Na4Bi2O in P2/m, wavelength: 633, thickness: 10
functional: r2SCAN, for the best-conducting or the mean polarisation
lowest plasmon resonance energy (max-conductivity or avg. polarization): 3.49 eV